Computed values

TaRhGe (F-43m, #216), at T = 300 K | r²SCAN | frequency below which heat is carried in 100 nm grains (50%): 100 cm-1 | frequency below which heat is carried in 100 nm grains (90%): 177 cm-1
LuGaO3 (P63/mmc, #194), hole-type charge carriers | HSE06 + SOC | highest power factor over relaxation time (300 K): 9.3 ×10¹⁰ W/(m K² s) | highest power factor over relaxation time (600 K): 31 ×10¹⁰ W/(m K² s) | highest power factor over relaxation time (900 K): 50 ×10¹⁰ W/(m K² s)
Fe2O(PO4) (C2/c, #15), at T = 300 K | r2SCAN+U | lattice thermal conductivity (a): 4.9 W/(m K) | lattice thermal conductivity (b): 4.5 W/(m K) | lattice thermal conductivity (c): 3.9 W/(m K)
2H-CuInO2, at T = 600 K | r²SCAN | frequency below which heat is carried (50%): 57 cm-1 | frequency below which heat is carried (90%): 156 cm-1
Bi3(TeO6)(BO3) (P63, #173), at T = 600 K | r²SCAN | cubic forces at classical thermal displacements percent of harmonic: 19 | four phonon percent of heat carrying phonons scattering: 14 | tunnelling percent of conductivity: 40
Cu2ZnIn2S5 (Cm, #8) | r2SCAN + SOC (remark: The undoped crystal's own electrons and holes change the coefficient by 10 μV/K or more up to 10¹⁹ per cm³ at 600 K and up to 10²⁰ at 900 K, and the second set's often at heavier doping and lower temperature too. Those values, of which some even have their sign reversed, hang on the gap, and on giving electrons and holes the same relaxation time. r2SCAN usually makes a gap too narrow. HSE06 gives these bands a gap of 1.17 eV) | undoped conductivity over relaxation time (300 K): 0.0048 ×10¹⁸ per Ω m s | undoped conductivity over relaxation time (600 K): 0.22 ×10¹⁸ per Ω m s | undoped conductivity over relaxation time (900 K): 0.91 ×10¹⁸ per Ω m s
kagome-staircase Ni3V2O8 | r2SCAN+U | specific heat at 300 K: 0.596 J/(g K)
ZnCoSi2O6 (C2/c) | r2SCAN+U | rms displacement along one axis at 298 K (Zn): 0.084 Å | rms displacement along one axis at 298 K (Co): 0.076 Å | rms displacement along one axis at 298 K (Si): 0.066 Å | rms displacement along one axis at 298 K (O): 0.085 Å
CoPO4 (Pnma, #62), at T = 300 K | r2SCAN+U | lattice thermal conductivity: 6.8 W/(m K) | isotopically pure lattice thermal conductivity: 6.8 W/(m K) | lattice thermal conductivity in 100 nm grains: 4.6 W/(m K) | lattice thermal diffusivity: 2.7 mm²/s | isochoric heat capacity: 2.46 MJ/(m³ K) | heat capacity weighted anharmonic linewidth percent of frequency: 2.0
Ga3AsTe2Se (Cm), holes | r2SCAN + SOC (remark: The undoped crystal's own electrons and holes change the coefficient by 10 μV/K or more up to 10¹⁸ per cm³ at 900 K, and the second set's often at heavier doping and lower temperature too. Those values hang on the gap, and on giving electrons and holes the same relaxation time. r2SCAN usually makes a gap too narrow. HSE06 gives these bands a gap of 1.31 eV) | highest power factor over relaxation time (300 K): 5.3 ×10¹⁰ W/(m K² s) | highest power factor over relaxation time (600 K): 15 ×10¹⁰ W/(m K² s) | highest power factor over relaxation time (900 K): 25 ×10¹⁰ W/(m K² s)
Ti6O (P-31m, #162) | r²SCAN | nearest neighbours (Ti–O): 2.09 Å
ordered BaSe0.5S0.5 (Pmmn, #59) | r2SCAN+rVV10 | mean on site force constant (Ba): 71 N/m | mean on site force constant (Se): 63 N/m | mean on site force constant (S): 57 N/m
γ-LiFeO2 (I41/amd, #141) | r2SCAN+U (remark: without LO-TO splitting) | top optical phonon: 535 cm-1
Zn2P2S6 (C2/m, #12), hole-type charge carriers | HSE06 + SOC | Seebeck coefficient at 300 K (doping 1e+18 per cm³): 560 μV/K | Seebeck coefficient at 300 K (doping 1e+19 per cm³): 363 μV/K | Seebeck coefficient at 300 K (doping 1e+20 per cm³): 180 μV/K | Seebeck coefficient at 300 K (doping 1e+21 per cm³): 51 μV/K
LaVO4 (P4/nbm, #125), at T = 300 K | r²SCAN | frequency below which heat is carried in 100 nm grains (50%): 94 cm-1 | frequency below which heat is carried in 100 nm grains (90%): 358 cm-1
AgCuAl2O4 (P-6m2, #187), n-type conduction | r2SCAN + SOC (remark: The undoped crystal's own electrons and holes change the coefficient by 10 μV/K or more up to 10¹⁸ per cm³ at 900 K, and the second set's often at heavier doping and lower temperature too. Those values hang on the gap, and on giving electrons and holes the same relaxation time. r2SCAN usually makes a gap too narrow. HSE06 gives these bands a gap of 2.34 eV) | highest power factor over relaxation time (300 K): 4.4 ×10¹⁰ W/(m K² s) | highest power factor over relaxation time (600 K): 10 ×10¹⁰ W/(m K² s) | highest power factor over relaxation time (900 K): 14 ×10¹⁰ W/(m K² s)